Computed values

Q: What does r2SCAN+rVV10 give for the removal of one surface atom as MoOF4(g) on Mo(110) with 14.3 × 10¹⁴ F atoms/cm² adsorbed onto its 0.5 ML (2×1) phase of threefold-hollow O (1.12 nm² slab cell) (remark: not checked against measurements; a rebuilt layer, which a real surface needn't reach; an upper bound)?
A: The removal energy (at the easiest site found, with any ligands taken from the surface) is 3.78 eV.

Q: What does HSE06//r2SCAN+rVV10 give for the removal of one surface atom as GeF4(g) on initially bare Si0.5Ge0.5(100), with buckled dimers (p(2×2)), after adsorbing 8.2 F per nm² (1.23 nm² slab cell) (remark: not checked against measurements; a rebuilt layer, which a real surface needn't reach; an upper bound; one random arrangement of the alloy)?
A: The removal energy (at the easiest site found, with any ligands taken from the surface) is 5.80 eV.